Computed values

Crystal  Symmetry  System  Theory  Work function φ [eV]  experimental value
tetragonal MgZr2Ga2(100) surface  #127  -  DFT-r2SCAN  4.0  -
tetragonal TaNb4Ge3(112) surface  #140  -  DFT-r2SCAN  3.8  -
Cs2Rb4O  I4/mmm  (105) surface  DFT-r2SCAN  1.9  -
monoclinic Ti10O13(40-3) surface  #12  -  DFT-r2SCAN  2.5  -
orthorhombic Mo2BeB(010) surface  #38  -  DFT-r2SCAN  4.1  -
monoclinic Ba3Cu4As4(201) surface  #12  -  DFT-r2SCAN  2.2  -
tetragonal MnGaAl2(111) surface  #139  -  DFT-r2SCAN  4.2  -
Fe2Co4GaSi  P4/mmm  (001) surface  DFT-r2SCAN  4.2  -
A15 Zr3Hg(111) surface  -  -  DFT-r2SCAN  3.5  -
tetragonal MgNbAg(001) surface  #129  -  DFT-r2SCAN  3.6  -
monoclinic Sc5Tc(101) surface  #12  -  DFT-r2SCAN  3.4  -
monoclinic Pb6Se5(11-2) surface  #12  -  r²SCAN+rVV10  3.7  -
tetragonal Hf2Ni2Rh4B(112) surface  #139  -  DFT-r2SCAN  4.1  -
orthorhombic Th5GeAs4(105) surface  #71  -  DFT-r2SCAN  3.0  -
monoclinic Ta2Cr2C3(201) surface  #12  no spin  DFT-PBEsol  4.1  -
tetragonal Ni5Cu2Sb(114) surface  #139  no spin  r²SCAN+rVV10  4.9  -
rhombohedral LiFe6Ge4(10-11) surface  #166  -  DFT-r2SCAN  4.2  -
MnPtSb  F-43m  (100) surface  DFT-r2SCAN  4.6  -
monoclinic Ag2NiF6(013) surface  #14  -  DFT-r2SCAN  7.1  -
Nb3NiSi3  C2/m  (113) surface, no spin  DFT-r2SCAN  4.6  -
MnNi3Ga  C2/c  (010) surface  DFT-r2SCAN  4.2  -
cubic MgRu4Si3(211) surface  #229  -  DFT-r2SCAN  4.4  -
trigonal Ag3O(2-1-11) surface  #162  -  DFT-r2SCAN  5.0  -
Cu  Fm-3m  (111) surface  DFT-PBEsol  5.0  work function = 4.85 eV ((111) face)
hexagonal Nd5CuBi3(10-12) surface  #193  -  r²SCAN+rVV10  3.3  -
cubic Rh6In2Si(311) surface  #225  -  DFT-r2SCAN  4.7  -
BaMg11Au  C2/m  (011) surface  DFT-r2SCAN  3.5  -
orthorhombic Sc3AgS(203) surface  #62  -  DFT-r2SCAN  3.4  -
hexagonal Nb5Si3(0001) surface  #193  -  DFT-r2SCAN  3.6  -
monoclinic Sc4ZrO(10-1) surface  #15  -  DFT-r2SCAN  3.2  -
orthorhombic Y2CuSn6(151) surface  #65  -  DFT-r2SCAN  4.2  -
orthorhombic Hf3SnC(011) surface  #63  -  DFT-PBEsol  3.8  -